Relaxed structures from a DFT study of interstitial Co at the 90° Shockley partial in Ge (Fd-3m)

They can include metastable forms and reference structures, such as a clean host or a free molecule. Learned potentials proposed many of the starting structures, and made any amorphous part.

The defect in the dipole's cell (CoGe576, charge +1, net moment 1.3 μB), relaxed in r2SCAN:
577
Lattice="19.6782 -19.7375 0.0104 21.9969 19.7375 -0.0297 0 0 16.0607" pbc="T T T"
Ge 20.506 -16.856 0.015
Ge 22.788 -16.019 0.014
Ge 15.734 -13.573 0.01
Ge 22.694 -13.559 0.009
Ge 18.052 -12.741 0.012
Ge 24.974 -12.694 0.008
Ge 11.008 -10.305 0.011
Ge 18.019 -10.272 0.008
Ge 24.947 -10.251 0.004
Ge 20.341 -9.453 0.007
Ge 20.372 -6.988 0.009
Ge 27.269 -6.995 -0.001
Ge 15.73 -6.162 0.001
Ge 22.696 -6.166 0.005
Ge 29.578 -6.198 0.023
Ge 8.616 -6.143 0.006
Ge 29.614 -3.754 0.04
Ge 36.341 -3.82 -0.003
Ge 15.832 -3.691 0.003
Ge 22.8 -3.703 0.008
Ge 3.835 -2.876 0.02
Ge 18.204 -2.881 0.002
Ge 25.13 -2.881 0.001
Ge 18.521 -0.427 0.009
Ge 1.135 0.414 0.034
Ge 35.54 2.8 0.003
Ge 7.674 2.919 -0.005
Ge 21.151 2.868 -0.002
Ge 14.357 3.019 0.016
Ge 23.496 3.699 -0.007
Ge 37.835 3.697 0
Ge 16.659 3.764 0.002
Ge 30.658 6.057 -0.01
Ge 16.723 6.201 0.006
Ge 23.612 6.162 -0.006
Ge 32.999 6.924 -0.02
Ge 19.029 7.002 -0.003
Ge 25.953 6.972 -0.007
Ge 25.986 9.444 -0.008
Ge 12.16 9.458 -0.012
Ge 19.053 9.451 0.002
Ge 14.46 10.257 0.02
Ge 21.356 10.279 -0.008
Ge 28.316 10.267 0.006
Ge 21.321 12.738 -0.007
Ge 28.292 12.745 -0.006
Ge 16.731 13.488 -0.007
Ge 23.626 13.563 -0.012
Ge 23.529 16.025 -0.011
Ge 18.908 16.825 -0.006
Ge 3.499 -0.412 0.082
Ge 7.953 0.45 0.072
Ge 14.433 12.692 0.054
Ge 31.931 -3.015 0.192
Ge 13.924 0.642 0.275
Ge 32.544 -0.724 0.86
Ge 11.604 0.65 1.305
Ge 34.855 -0.669 1.806
Ge 11.041 3.002 1.842
Ge 12.199 -6.085 1.94
Ge 12.234 -3.579 1.874
Ge 24.325 0.405 1.944
Ge 8.718 7.065 1.94
Ge 17.057 -16.859 2.024
Ge 19.348 -16.016 2.026
Ge 19.235 -13.558 2.017
Ge 26.125 -13.527 1.999
Ge 14.504 -12.801 2.014
Ge 21.537 -12.733 2.014
Ge 14.501 -10.303 2.007
Ge 21.502 -10.274 2.011
Ge 28.377 -10.251 1.985
Ge 16.839 -9.467 2.017
Ge 30.692 -9.5 2.006
Ge 9.84 -9.44 2.018
Ge 23.805 -9.441 2.013
Ge 30.686 -7.082 2.015
Ge 16.873 -6.985 2.021
Ge 23.833 -6.988 2.012
Ge 9.846 -6.929 2.008
Ge 19.217 -6.172 2.017
Ge 26.143 -6.172 2.006
Ge 5.037 -3.684 2.034
Ge 19.323 -3.703 2.022
Ge 26.233 -3.718 2.01
Ge 35.248 -3.063 2.035
Ge 21.671 -2.878 2.011
Ge 7.36 -2.825 2.042
Ge 14.677 -2.818 1.987
Ge 28.809 -0.46 1.971
Ge 21.958 -0.421 1.994
Ge 17.489 0.422 2.038
Ge 39.392 0.415 2
Ge 4.267 2.887 2.015
Ge 17.716 2.88 2.014
Ge 24.655 2.858 1.987
Ge 34.178 3.514 1.99
Ge 27.051 3.645 1.974
Ge 20.038 3.702 2.006
Ge 6.512 3.768 1.98
Ge 13.271 3.897 1.996
Ge 34.162 6.04 1.985
Ge 27.13 6.126 1.988
Ge 20.148 6.16 2.006
Ge 13.3 6.303 2.011
Ge 29.496 6.907 2.013
Ge 15.61 7.034 2.013
Ge 22.467 6.992 2
Ge 29.511 9.418 2
Ge 15.613 9.463 2.025
Ge 22.503 9.456 2.003
Ge 17.91 10.27 2.012
Ge 24.824 10.278 1.998
Ge 17.875 12.713 2.015
Ge 24.8 12.747 1.999
Ge 20.161 13.549 2.004
Ge 27.118 13.585 2
Ge 20.063 16.001 2
Ge 22.341 16.844 1.997
Ge 22.035 19.308 2.009
Ge 32.983 -6.312 2.118
Ge 28.546 -2.92 2.05
Ge 15.176 -0.385 2.085
Ge 4.674 0.435 2.089
Ge 31.712 2.751 2.079
Ge 32.975 -3.897 2.185
Ge 7.087 -0.355 2.197
Ge 31.095 0.349 2.456
Ge 11.741 -0.356 3.607
Ge 11.132 -2.765 3.909
Ge 35.817 0.349 3.863
Ge 27.666 0.374 3.945
Ge 9.888 3.853 3.864
Ge 9.873 6.276 3.924
Ge 20.52 -16.851 4.032
Ge 22.798 -16.01 4.033
Ge 15.73 -13.585 4.016
Ge 22.691 -13.558 4.023
Ge 18.05 -12.751 4.021
Ge 24.98 -12.729 4.017
Ge 11.008 -10.306 4.02
Ge 18.021 -10.283 4.019
Ge 24.939 -10.284 4.016
Ge 20.342 -9.461 4.018
Ge 27.233 -9.468 4
Ge 13.335 -9.431 4.004
Ge 20.375 -6.998 4.019
Ge 27.234 -7.04 4.011
Ge 13.351 -6.926 3.983
Ge 29.546 -6.312 4.017
Ge 22.694 -6.169 4.017
Ge 8.685 -6.055 4.026
Ge 15.712 -6.133 4.025
Ge 29.573 -3.906 4.032
Ge 22.798 -3.71 4.014
Ge 15.786 -3.65 4.034
Ge 8.673 -3.533 4.022
Ge 3.807 -2.885 4.032
Ge 18.179 -2.866 4.029
Ge 25.119 -2.887 4.01
Ge 3.484 -0.421 4.041
Ge 25.349 -0.429 3.985
Ge 38.213 -0.442 3.956
Ge 1.161 0.424 4.019
Ge 20.863 0.413 4.034
Ge 28.163 2.808 4.019
Ge 35.498 2.818 3.974
Ge 14.291 2.909 3.981
Ge 21.161 2.869 4.01
Ge 7.622 3.017 4.016
Ge 16.601 3.712 4.015
Ge 23.509 3.698 3.992
Ge 37.819 3.683 3.987
Ge 16.698 6.167 4.021
Ge 23.623 6.166 4.001
Ge 33 6.921 3.999
Ge 19.01 6.979 4.012
Ge 25.967 6.98 3.992
Ge 12.162 7.067 4.017
Ge 19.041 9.43 4.015
Ge 12.156 9.485 4.025
Ge 26.005 9.46 3.998
Ge 14.473 10.228 4.049
Ge 21.344 10.267 4.011
Ge 28.342 10.296 3.997
Ge 21.312 12.726 4.012
Ge 28.341 12.794 3.997
Ge 16.733 13.501 4.039
Ge 23.615 13.552 4.005
Ge 23.51 16.011 4.004
Ge 18.916 16.838 4.01
Ge 36.355 -3.797 4.065
Ge 18.494 -0.411 4.087
Ge 14.034 0.446 4.064
Ge 30.608 3.575 4.108
Ge 30.644 6.081 4.062
Ge 14.461 12.646 4.09
Ge 31.804 -3.012 4.187
Ge 8.05 0.629 4.301
Ge 31.225 -0.662 4.738
Ge 10.361 0.639 5.342
Ge 28.907 -0.652 5.766
Ge 10.923 2.981 5.873
Ge 17.028 -16.864 6.03
Ge 19.329 -16.028 6.036
Ge 19.226 -13.566 6.033
Ge 26.123 -13.51 6.04
Ge 14.556 -12.742 6.022
Ge 21.53 -12.743 6.032
Ge 14.527 -10.263 6.01
Ge 21.491 -10.284 6.03
Ge 28.386 -10.259 6.003
Ge 23.795 -9.46 6.023
Ge 30.687 -9.466 6.04
Ge 9.839 -9.441 6.027
Ge 16.86 -9.448 6.024
Ge 16.889 -6.978 6.021
Ge 23.814 -7.011 6.026
Ge 30.683 -7.045 6.048
Ge 9.846 -6.936 6.029
Ge 19.23 -6.169 6.024
Ge 26.12 -6.209 6.019
Ge 12.193 -6.09 6.006
Ge 26.177 -3.773 6.022
Ge 5.021 -3.707 6.027
Ge 19.338 -3.706 6.024
Ge 12.222 -3.588 5.983
Ge 28.479 -3.03 6.01
Ge 21.684 -2.877 6.022
Ge 35.178 -2.933 6.036
Ge 7.324 -2.821 6.019
Ge 34.922 -0.46 5.962
Ge 21.978 -0.424 6.031
Ge 24.309 0.42 6.008
Ge 39.373 0.41 5.959
Ge 4.273 2.901 6.031
Ge 17.698 2.873 6.025
Ge 24.626 2.874 6.01
Ge 13.232 3.742 5.999
Ge 20.027 3.694 6.011
Ge 26.998 3.683 5.998
Ge 34.322 3.665 6.013
Ge 6.524 3.792 6.045
Ge 34.233 6.142 6.003
Ge 13.268 6.188 6.01
Ge 20.144 6.157 6.018
Ge 27.11 6.156 6.011
Ge 8.734 7.046 5.959
Ge 15.576 6.985 6.034
Ge 22.467 6.983 6.009
Ge 29.46 6.977 6.027
Ge 22.503 9.447 6.014
Ge 29.497 9.463 6.013
Ge 17.902 10.237 6.027
Ge 24.824 10.267 6.007
Ge 17.879 12.679 6.031
Ge 24.795 12.735 6.009
Ge 20.157 13.55 6.021
Ge 27.112 13.564 6.004
Ge 20.068 16.01 6.021
Ge 22.349 16.849 6.015
Ge 22.054 19.318 5.993
Ge 32.984 -6.275 6.093
Ge 32.958 -3.853 6.146
Ge 14.632 -2.816 6.067
Ge 6.807 -0.383 6.132
Ge 4.506 0.433 6.073
Ge 17.315 0.428 6.096
Ge 31.996 2.8 6.089
Ge 15.599 9.425 6.056
Ge 14.891 -0.347 6.204
Ge 32.642 0.393 6.391
Ge 10.231 -0.389 7.621
Ge 10.856 -2.802 7.916
Ge 27.92 0.329 7.856
Ge 36.048 0.382 7.944
Ge 9.892 3.843 7.913
Ge 20.507 -16.854 8.048
Ge 22.789 -16.018 8.046
Ge 15.74 -13.561 8.037
Ge 22.695 -13.558 8.041
Ge 18.057 -12.736 8.041
Ge 24.975 -12.693 8.038
Ge 11.009 -10.292 8.036
Ge 18.022 -10.267 8.038
Ge 24.948 -10.25 8.035
Ge 13.347 -9.452 8.019
Ge 20.343 -9.451 8.037
Ge 27.251 -9.434 8.01
Ge 13.378 -6.964 7.997
Ge 20.373 -6.987 8.038
Ge 27.27 -6.993 8.027
Ge 15.732 -6.159 8.031
Ge 22.697 -6.166 8.034
Ge 29.58 -6.196 8.049
Ge 8.617 -6.142 8.035
Ge 36.325 -3.798 8.024
Ge 8.533 -3.666 8.028
Ge 15.833 -3.689 8.033
Ge 22.799 -3.703 8.035
Ge 18.204 -2.88 8.032
Ge 25.129 -2.883 8.025
Ge 18.519 -0.427 8.039
Ge 25.5 -0.437 7.955
Ge 38.351 -0.436 7.995
Ge 20.852 0.414 8.018
Ge 28.178 2.8 7.97
Ge 35.54 2.826 8.02
Ge 7.675 2.919 8.028
Ge 21.138 2.868 8.022
Ge 14.358 3.019 8.047
Ge 30.582 3.6 7.983
Ge 23.477 3.702 8.01
Ge 37.841 3.709 8.019
Ge 16.66 3.762 8.034
Ge 30.645 6.103 8.01
Ge 16.724 6.198 8.04
Ge 23.607 6.164 8.021
Ge 9.866 6.265 7.968
Ge 33 6.94 8.004
Ge 12.166 7.039 8.013
Ge 19.03 7 8.029
Ge 25.948 6.978 8.017
Ge 19.055 9.448 8.036
Ge 25.984 9.448 8.019
Ge 12.16 9.461 8.022
Ge 21.357 10.279 8.024
Ge 28.313 10.273 8.021
Ge 21.323 12.738 8.026
Ge 28.292 12.749 8.018
Ge 16.725 13.503 8.024
Ge 23.627 13.563 8.02
Ge 23.531 16.025 8.022
Ge 18.899 16.832 8.022
Ge 29.612 -3.752 8.054
Ge 3.837 -2.877 8.053
Ge 3.501 -0.412 8.118
Ge 1.137 0.415 8.072
Ge 7.954 0.45 8.104
Ge 14.46 10.26 8.061
Ge 14.432 12.697 8.101
Ge 31.925 -2.987 8.181
Ge 13.925 0.641 8.306
Ge 32.536 -0.643 8.652
Ge 11.605 0.65 9.336
Ge 34.808 -0.628 9.778
Ge 12.235 -3.578 9.905
Ge 11.043 3.002 9.873
Ge 19.233 -13.558 10.048
Ge 26.126 -13.523 10.031
Ge 14.52 -12.78 10.043
Ge 21.536 -12.734 10.046
Ge 14.509 -10.287 10.036
Ge 21.5 -10.275 10.042
Ge 28.379 -10.244 10.016
Ge 16.845 -9.458 10.048
Ge 30.693 -9.487 10.038
Ge 9.842 -9.435 10.047
Ge 23.804 -9.443 10.043
Ge 30.684 -7.066 10.048
Ge 23.83 -6.992 10.042
Ge 9.847 -6.925 10.039
Ge 19.22 -6.169 10.047
Ge 26.139 -6.178 10.035
Ge 12.2 -6.083 9.972
Ge 26.221 -3.728 10.036
Ge 21.674 -2.877 10.041
Ge 14.678 -2.817 10.018
Ge 28.773 -0.5 9.985
Ge 21.962 -0.422 10.021
Ge 24.332 0.402 9.969
Ge 39.366 0.416 10.031
Ge 4.268 2.889 10.047
Ge 17.717 2.878 10.046
Ge 24.619 2.859 10.002
Ge 31.747 2.851 9.996
Ge 34.203 3.568 10.004
Ge 20.038 3.7 10.038
Ge 26.995 3.651 9.977
Ge 6.513 3.771 10.012
Ge 13.273 3.897 10.028
Ge 27.119 6.133 10.013
Ge 34.181 6.077 10.004
Ge 20.149 6.158 10.037
Ge 13.301 6.303 10.043
Ge 29.477 6.95 10.026
Ge 15.61 7.035 10.046
Ge 22.467 6.992 10.031
Ge 8.719 7.071 9.971
Ge 29.503 9.448 10.023
Ge 22.505 9.455 10.034
Ge 17.909 10.274 10.041
Ge 24.826 10.28 10.028
Ge 17.871 12.719 10.042
Ge 24.801 12.748 10.031
Ge 20.158 13.553 10.034
Ge 27.121 13.582 10.03
Ge 20.056 16.006 10.029
Ge 22.336 16.846 10.026
Ge 22.017 19.31 10.04
Ge 17.046 -16.856 10.053
Ge 19.341 -16.017 10.055
Ge 16.877 -6.979 10.051
Ge 32.967 -6.257 10.146
Ge 5.039 -3.687 10.066
Ge 19.326 -3.701 10.052
Ge 35.221 -3.022 10.052
Ge 28.534 -2.948 10.071
Ge 7.361 -2.826 10.074
Ge 15.177 -0.386 10.116
Ge 4.675 0.436 10.122
Ge 17.49 0.42 10.07
Ge 15.613 9.464 10.061
Ge 32.94 -3.824 10.216
Ge 7.088 -0.355 10.229
Ge 31.063 0.331 10.261
Ge 11.742 -0.357 11.638
Ge 11.132 -2.765 11.94
Ge 35.743 0.349 11.897
Ge 9.889 3.855 11.894
Ge 15.726 -13.587 12.048
Ge 24.981 -12.724 12.048
Ge 24.943 -10.278 12.047
Ge 20.341 -9.462 12.05
Ge 27.237 -9.456 12.031
Ge 13.341 -9.425 12.037
Ge 20.375 -6.997 12.05
Ge 27.242 -7.025 12.044
Ge 13.354 -6.921 12.015
Ge 22.696 -6.168 12.049
Ge 22.802 -3.708 12.045
Ge 25.124 -2.885 12.043
Ge 25.361 -0.425 12.012
Ge 38.166 -0.441 11.98
Ge 1.151 0.423 12.047
Ge 27.686 0.37 11.981
Ge 28.1 2.826 12.008
Ge 35.477 2.824 12.011
Ge 14.294 2.908 12.012
Ge 21.16 2.868 12.043
Ge 7.623 3.018 12.046
Ge 16.605 3.71 12.048
Ge 23.505 3.696 12.026
Ge 37.805 3.679 12.016
Ge 30.468 3.762 11.969
Ge 23.622 6.164 12.032
Ge 9.874 6.279 11.954
Ge 33.032 6.936 12.032
Ge 19.012 6.979 12.042
Ge 25.965 6.981 12.023
Ge 12.162 7.072 12.047
Ge 19.043 9.431 12.043
Ge 26.005 9.462 12.029
Ge 21.345 10.267 12.041
Ge 28.342 10.297 12.035
Ge 21.312 12.727 12.041
Ge 28.342 12.794 12.032
Ge 23.615 13.553 12.036
Ge 23.508 16.012 12.032
Ge 18.904 16.844 12.035
Ge 20.515 -16.85 12.062
Ge 22.795 -16.009 12.063
Ge 22.692 -13.556 12.054
Ge 18.046 -12.753 12.053
Ge 11.013 -10.293 12.053
Ge 18.02 -10.284 12.05
Ge 29.554 -6.281 12.053
Ge 8.686 -6.056 12.059
Ge 15.715 -6.13 12.057
Ge 29.582 -3.868 12.073
Ge 36.34 -3.783 12.081
Ge 15.789 -3.648 12.066
Ge 8.674 -3.534 12.053
Ge 3.806 -2.886 12.062
Ge 18.182 -2.865 12.061
Ge 3.478 -0.422 12.069
Ge 18.498 -0.411 12.118
Ge 14.034 0.445 12.095
Ge 20.869 0.412 12.064
Co 31.373 1.681 12.084
Ge 16.701 6.164 12.051
Ge 30.648 6.202 12.087
Ge 12.154 9.492 12.055
Ge 14.467 10.25 12.074
Ge 14.446 12.675 12.113
Ge 16.724 13.514 12.059
Ge 31.787 -2.894 12.229
Ge 8.052 0.63 12.331
Ge 31.228 -0.551 12.981
Ge 10.361 0.64 13.373
Ge 28.886 -0.637 13.849
Ge 10.924 2.982 13.902
Ge 14.523 -10.274 14.042
Ge 28.386 -10.255 14.033
Ge 12.194 -6.091 14.039
Ge 12.222 -3.588 14.015
Ge 7.323 -2.822 14.05
Ge 34.923 -0.498 14.034
Ge 24.319 0.417 14.041
Ge 39.348 0.404 13.984
Ge 24.629 2.872 14.044
Ge 13.233 3.743 14.029
Ge 20.034 3.694 14.047
Ge 27 3.682 14.035
Ge 34.224 6.109 14.044
Ge 13.269 6.188 14.038
Ge 20.146 6.157 14.049
Ge 27.107 6.154 14.04
Ge 8.734 7.049 13.988
Ge 22.47 6.981 14.042
Ge 22.504 9.445 14.045
Ge 24.825 10.265 14.04
Ge 24.795 12.734 14.039
Ge 20.154 13.552 14.047
Ge 27.112 13.562 14.039
Ge 20.063 16.011 14.045
Ge 22.345 16.85 14.041
Ge 22.038 19.318 14.017
Ge 17.016 -16.868 14.062
Ge 19.32 -16.032 14.066
Ge 19.222 -13.57 14.064
Ge 26.124 -13.508 14.07
Ge 14.545 -12.758 14.056
Ge 21.527 -12.745 14.063
Ge 21.49 -10.286 14.061
Ge 16.855 -9.454 14.055
Ge 23.794 -9.46 14.054
Ge 30.687 -9.459 14.069
Ge 9.84 -9.444 14.065
Ge 16.888 -6.982 14.053
Ge 23.814 -7.011 14.058
Ge 30.683 -7.036 14.079
Ge 9.847 -6.938 14.062
Ge 19.229 -6.171 14.055
Ge 26.119 -6.207 14.052
Ge 32.975 -6.242 14.12
Ge 26.177 -3.772 14.059
Ge 5.021 -3.709 14.058
Ge 19.34 -3.707 14.055
Ge 28.477 -3.023 14.058
Ge 35.19 -2.953 14.077
Ge 21.686 -2.878 14.054
Ge 14.633 -2.816 14.098
Ge 21.985 -0.424 14.063
Ge 4.505 0.433 14.099
Ge 17.318 0.427 14.127
Ge 4.272 2.901 14.059
Ge 17.703 2.872 14.058
Ge 34.302 3.621 14.063
Ge 6.523 3.794 14.074
Ge 15.576 6.989 14.059
Ge 29.455 6.979 14.09
Ge 15.597 9.43 14.076
Ge 29.497 9.464 14.058
Ge 17.901 10.24 14.051
Ge 17.876 12.683 14.05
Ge 32.943 -3.812 14.171
Ge 6.807 -0.383 14.16
Ge 14.893 -0.347 14.234
Ge 32.036 2.624 14.183
Ge 32.702 0.298 14.711
Ge 10.23 -0.389 15.651
Ge 10.855 -2.802 15.946
Ge 27.909 0.345 15.917
Ge 9.891 3.842 15.942
Ge 27.249 -9.435 16.042
Ge 13.377 -6.97 16.029
Ge 25.498 -0.434 16.001
Ge 38.36 -0.444 16.038
Ge 20.855 0.414 16.049
Ge 36.057 0.356 16.002
Ge 28.203 2.807 16.001
Ge 30.63 3.542 16.038
Ge 9.866 6.264 15.997
Ge 12.166 7.037 16.04
Ge 13.344 -9.46 16.051
Ge 8.532 -3.666 16.058
